Calculated properties

| formula | case | method | remark | result |
|---|---|---|---|---|
| bare AlN(10-10) | surface Al atom (bonded to 3 N, and to O of the adsorbate; 0.1 Å below the adsorbate-free surface's top heavy atom) beside intact adsorbed acetylacetone (enol), coverage 1.08 per nm² | HSE06 ΔSCF on r2SCAN+rVV10 geometries | its lab check passed, but had no case like this; at best metastable, as a reacted form is lower | Al 2p3/2 core-level shift with respect to the substrate line 0.58 eV |
| chlorinated α-Al2O3(0001), with 5.1 terminal Cl and 5.1 bridging OH per nm² | surface Al atom (bonded to 6 O; 3.6 Å below the surface's top heavy atom; one of 14 alike) | r2SCAN ΔSCF on r2SCAN+rVV10 geometries | its lab check passed, but had no case like this | Al 2p3/2 core-level shift with respect to the substrate line -0.26 eV; Al 2p3/2 XPS shift due to initial-state effects, measured from the substrate's own peak -0.36 eV; Al 2p3/2 XPS shift due to final-state effects, measured from the substrate's own peak 0.10 eV |
| α-cristobalite SiO2(101) surface with 4.9 single silanol groups per nm² | Al atom (in C4H10AlO4; bonded to O and C, and to 2 O of the surface) of the adsorbed product of the step O-AlMe(OiPr)* + O3 → O-Al(OiPr)(CH2-OOOH)* (earlier: AlMe2(OiPr) monomer binds at O-H and loses Me as CH4), coverage 0.61 per nm² | PBEsol ΔSCF on r2SCAN+rVV10 geometries | not checked against measurements; the product may have lower forms | Al 2p3/2 XPS chemical shift with respect to Al bound to O and 2 C in gas-phase dimethylaluminium isopropoxide 0.18 eV |
| clean RuAl(110) surface | surface Al atom (bonded to 6 Ru and 3 Al, and to F and C of the adsorbate; 0.1 Å above the adsorbate-free surface's top heavy atom) beside reacted CF (split into C (on Al and Ru) and F (on Al and Ru)), coverage 1.00 per nm² | r2SCAN ΔSCF on r2SCAN+rVV10 geometries | its lab check passed, but had no case like this; other products may be lower | Al 2p3/2 core-level shift with respect to the substrate line 1.18 eV; Al 2p3/2 XPS shift due to initial-state effects, measured from the substrate's own peak 1.03 eV; Al 2p3/2 XPS shift due to final-state effects, measured from the substrate's own peak 0.15 eV |
| clean NiAl(110) surface | surface Al atom (bonded to 6 Ni and 4 Al, and to Cl of the adsorbate; 0.1 Å above the adsorbate-free surface's top heavy atom; one of 4 alike) beside intact adsorbed TaCl5, coverage 1.08 per nm² | r2SCAN ΔSCF on r2SCAN+rVV10 geometries | its lab check passed, but had no case like this | Al 2p3/2 core-level shift with respect to the substrate line 0.43 eV; Al 2p3/2 XPS shift due to initial-state effects, measured from the substrate's own peak 0.54 eV; Al 2p3/2 XPS shift due to final-state effects, measured from the substrate's own peak -0.11 eV |
| gaseous (ethyldimethylamine)trihydridoaluminium (AlH3(NEtMe2)) | Al atom (bonded to 3 H and N), isolated molecule | RPBE ΔSCF on r2SCAN+rVV10 geometries | its lab check passed, but lacked some of these elements | Al 2p3/2 core-level shift with respect to Al bound to 3 Cl atoms in gaseous AlCl3 -4.01 eV |
| clean Si-Co-Si trilayer-terminated CoSi2(111) | Al atom (bonded to 3 Cl, and to Co of the surface) of intact adsorbed AlCl3, coverage 0.91 per nm² | PBEsol ΔSCF on r2SCAN+rVV10 geometries | not checked against measurements | aluminum 2p3/2 core-electron binding energy shift (ΔCEBE) from Al bonded to 3 Cl in gaseous AlCl3, after addition of the work function of the surface without adsorbate -3.19 eV |